Computed values

Within r2SCAN, CaScAl6 [P4/mmm] (-1.5% biaxial strain in the (001) plane) is found to have an electronic DOS in a window of about ±0.2 eV centered on the Fermi energy of 0.321 states/eV per atom, an E(ε) − E(0) of 5.167 meV/atom and a ⟨σ$_{∥}$⟩ (tension positive) of -2.978 GPa.

Within HSE06, TiCu4 [I4/m] (+4.5% biaxial strain in the (001) plane) is found to have an electronic DOS in a window of about ±0.2 eV centered on the Fermi energy of 0.238 states/eV per atom.

Sr$_{2}$TaO$_{4}$ [I4/mmm] (+3% strain along [100], no Poisson relaxation) was studied in PBEsol, where its electronic DOS in a window of about ±0.2 eV centered on the Fermi energy equals 0.355 states/eV per atom, its E(ε) − E(0) equals 10.66 meV/atom and its uniaxial stress σ (positive in tension) equals 7.809 GPa.

ScSi$_{2}$ [P6/mmm] was studied in HSE06, where its electronic DOS in a window of about ±0.2 eV centered on the Fermi energy equals 0.478 states/eV per atom and its Fermi velocity averaged over the Fermi surface equals 7.843 10⁵ m/s.

Within WC, Mn$_{3}$SnGe$_{2}$ [P6/mmm] is found to have an electronic DOS in a window of about ±0.2 eV centered on the Fermi energy of 0.484 states/eV per atom, a spin polarization near the Fermi level of -13.77 % and a highest spin magnetic moment among all atomic sites of 1.953 μ_B.

Ti4CoHg [P4/mmm] was studied in r2SCAN, where its electronic DOS in a window of about ±0.2 eV centered on the Fermi energy equals 0.601 states/eV per atom, its spin polarization near the Fermi level equals 9.62 % and its highest spin magnetic moment among all atomic sites equals 1.223 μ_B.

AuAlOSe [P4/nmm] was studied in OFR2, where its electronic DOS in a window of about ±0.2 eV centered on the Fermi energy equals 0.189 states/eV per atom.

Within rev-vdW-DF2, MoReIrGe [F$\bar{4}$3m] (using the MoMnIrGe cell parameters) is found to have an electronic DOS in a window of about ±0.2 eV centered on the Fermi energy of 0.983 states/eV per atom and a Fermi velocity averaged over the Fermi surface of 2.899 10⁵ m/s.

Within WC, SrAg$_{4}$Zn [P$\bar{6}$m2] (remark: doubtful) is found to have an electronic DOS in a window of about ±0.2 eV centered on the Fermi energy of 0.457 states/eV per atom.

Ta$_{3}$W$_{3}$Mo$_{2}$ [Immm] was studied in r2SCAN+rVV10, where its electronic DOS in a window of about ±0.2 eV centered on the Fermi energy equals 0.470 states/eV per atom.

Within PBEsol, B2 NiMn is found to have an electronic DOS in a window of about ±0.2 eV centered on the Fermi energy of 0.766 states/eV per atom, a Fermi velocity averaged over the Fermi surface of 3.535 10⁵ m/s, a spin polarization near the Fermi level of -64.40 % and a highest spin magnetic moment among all atomic sites of 3.428 μ_B.

zeta′-Au$_{5}$Sn (biaxial ε$_{∥}$ = -3%, (0001) plane) was studied in PBEsol (remark: doubtful: the k-mesh, or the interpolation on it, may be too coarse), where its electronic DOS in a window of about ±0.2 eV centered on the Fermi energy equals 0.273 states/eV per atom and its E(ε) − E(0) equals 23.98 meV/atom.